DFT results

| compound | system | method | remark | result |
|---|---|---|---|---|
| F-43m InP host with germanium incorporated at 1.56% of the indium lattice positions (3.1×10²⁰ cm⁻³) | periodically arranged neutral impurities, cell dimensions from r2SCAN+rVV10 for the undoped crystal, no spin-orbit interaction | r2SCAN meta-GGA | not checked against measurements | calculated undoped host band gap 1.083 eV |
| GaAs (F-43m) with N on 1.56% of the As sites (3.4×10²⁰ cm⁻³) | periodic array of neutral dopants, at the undoped r2SCAN lattice, no spin-orbit coupling | LAK on r2SCAN geometries | not checked against measurements | calculated undoped host band gap 1.416 eV; calculated E$_g$ between filled and empty bands (doped supercell, sampled k-points) 0.893 eV |
| Si:N (Fd-3m, [N] = 7.7×10²⁰ cm⁻³, 1.56% of Si sites) | periodic dopant array, charge state q = 0, cell fixed to the undoped r2SCAN lattice, local symmetry 3m, no SOC | LAK on r2SCAN geometries | not checked against measurements | calculated undoped host band gap 1.137 eV |
| heavily doped InGaZnO$_4$ (R3m) in which 1.4×10²¹ tungsten atoms per cm³ replace 11.1% of the gallium atoms | crystal with separate Ga and Zn layers, neutral dopants in a periodic supercell, undoped r2SCAN lattice parameters, C$_s$ site symmetry, without SOC | HSE06 on r2SCAN geometries | not checked against measurements | calculated undoped host band gap 2.995 eV |
| InGaZnO4 (R3m) with Ce on 11.1% of the Ga sites (1.4×10²¹ cm⁻³) | crystal with Ga and Zn in separate layers, periodic array of neutral dopants, at the undoped r2SCAN lattice, no spin-orbit coupling | TASK on r2SCAN geometries | not checked against measurements | calculated undoped host band gap 2.671 eV |
| F-43m 3C-SiC with Al impurities filling 6.25% of the C sites (N_Al = 3.0×10²¹ cm⁻³) | neutral dopants in a periodic supercell, undoped r2SCAN lattice parameters, without SOC | HSE06 on r2SCAN geometries | not checked against measurements | calculated undoped host band gap 2.223 eV |
| H-doped ZnO (P63mc, 2.78% of O sites substituted, 1.2×10²¹ cm⁻³) | periodic dopant array, charge state q = 0, cell fixed to the undoped r2SCAN lattice, local symmetry 3m, no SOC | HSE06 on r2SCAN geometries | not checked against measurements | calculated undoped host band gap 2.514 eV |
| F-43m InAs host with magnesium incorporated at 3.12% of the indium lattice positions (5.6×10²⁰ cm⁻³) | periodically arranged neutral impurities, cell dimensions from r2SCAN+rVV10 for the undoped crystal, no spin-orbit interaction | r2SCAN meta-GGA | not checked against measurements | calculated undoped host band gap 0.128 eV |
| F-43m SiGe host with carbon incorporated at 3.12% of the silicon lattice positions (7.3×10²⁰ cm⁻³) | ordered alloy, periodically repeated neutral dopants, lattice constants fixed at the undoped r2SCAN values, no SOC | TASK on r2SCAN geometries | not checked against measurements | calculated undoped host band gap 1.106 eV |
| nitrogen-doped diamond (Fd-3m, 1.56% of C sites substituted, 2.8×10²¹ cm⁻³) | periodic dopant array, charge state q = 0, cell fixed to the undoped r2SCAN lattice, local symmetry 3m, no SOC | TASK on r2SCAN geometries | not checked against measurements | calculated undoped host band gap 4.302 eV |
| heavily doped InGaZnO$_4$ (R3m) in which 3.1×10²¹ lanthanum atoms per cm³ replace 25% of the zinc atoms | Ga and Zn on separate crystal planes, periodically arranged neutral dopants, cell fixed to the undoped r2SCAN one, spin-orbit interaction omitted | LAK on r2SCAN geometries | not checked against measurements | calculated undoped host band gap 1.981 eV |
| 4H-SiC (space group P6₃mc) with 1.56% of the C atoms replaced by B (7.6×10²⁰ cm⁻³) | periodic supercell, dopant charge state q = 0, k site next to 4 Si, undoped r2SCAN cell parameters, site point group 3m, SOC not included | HSE06 on r2SCAN geometries | not checked against measurements | calculated undoped host band gap 3.136 eV |